Task: estimate the DFT-PBEsol result for MgCd2Hg2Se5 (Imm2).
Answer: arithmetic mean of the Voigt and Reuss shear moduli 14.80 GPa, Hill-averaged Young's modulus 40.45 GPa, Poisson's ratio νH in the Hill approximation 0.367, polycrystalline longitudinal elastic wave velocity vl 3.369 km/s, polycrystalline shear wave velocity 1.545 km/s and Debye temperature from elastic constants 170.7 K